- ordered HfSb0.5As0.5 in P63/mmc: r²SCAN mean Bader charge (Hf) 1.59 e, mean Bader charge (Sb) -1.35 e, mean Bader charge (As) -1.83 e
- InSn2Te3 in Immm: r2SCAN+rVV10 mean Bader charge (In) 0.66 e, mean Bader charge (Sn) 0.68 e, mean Bader charge (Te) -0.67 e
- Ca4Mg3 in R-3: r²SCAN mean Bader charge (Ca) 1.15 e, mean Bader charge (Mg) -1.53 e
- CsTi3Si2O(PO4)6 in C2/c: r2SCAN+U mean Bader charge (Cs) 0.93 e, mean Bader charge (Ti) 2.42 e, mean Bader charge (Si) 3.37 e, mean Bader charge (P) 3.91 e, mean Bader charge (O) -1.54 e
- In3BiTe in P21/m: r2SCAN+rVV10 mean Bader charge (In) 0.38 e, mean Bader charge (Bi) -0.39 e, mean Bader charge (Te) -0.75 e
- Sc2Pd5Pt in Pbam: r²SCAN mean Bader charge (Sc) 1.67 e, mean Bader charge (Pd) -0.50 e, mean Bader charge (Pt) -0.86 e
- Y2PtGa8 in P4/mmm: r²SCAN mean Bader charge (Y) 1.51 e, mean Bader charge (Pt) -1.44 e, mean Bader charge (Ga) -0.20 e
- Mn2Pd8Sb in C2/m: r²SCAN mean Bader charge (Mn) 0.91 e, mean Bader charge (Pd) -0.31 e, mean Bader charge (Sb) 0.64 e
- Na2YIO6 in P21/c: r²SCAN mean Bader charge (Na) 0.89 e, mean Bader charge (Y) 2.29 e, mean Bader charge (I) 3.73 e, mean Bader charge (O) -1.30 e
- RbK3Os2O6 in P-3: r²SCAN mean Bader charge (Rb) 0.87 e, mean Bader charge (K) 0.86 e, mean Bader charge (Os) 1.47 e, mean Bader charge (O) -1.07 e
- Li2AgSnF8 in Cmmm: r²SCAN mean Bader charge (Li) 0.93 e, mean Bader charge (Ag) 1.28 e, mean Bader charge (Sn) 2.84 e, mean Bader charge (F) -0.75 e
- C12H28Cd3N30O2 in C2: r2SCAN+rVV10 mean Bader charge (Cd) 1.31 e, mean Bader charge (C) 1.55 e, mean Bader charge (O) -1.24 e, mean Bader charge (N) -1.11 e, mean Bader charge (H) 0.47 e
- La3ScSe4 in Cmmm: r2SCAN+rVV10 mean Bader charge (La) 1.50 e, mean Bader charge (Sc) 1.62 e, mean Bader charge (Se) -1.53 e
- CoPt9Ga2 in P4/mmm: r²SCAN mean Bader charge (Co) 0.82 e, mean Bader charge (Pt) -0.31 e, mean Bader charge (Ga) 0.99 e
- La2IrPd3In2 in P3m1: r²SCAN mean Bader charge (La) 1.54 e, mean Bader charge (Ir) -1.33 e, mean Bader charge (Pd) -0.81 e, mean Bader charge (In) 0.35 e
- Y2CuSb4 in P-4m2: r2SCAN+rVV10 mean Bader charge (Y) 1.68 e, mean Bader charge (Cu) -0.38 e, mean Bader charge (Sb) -0.74 e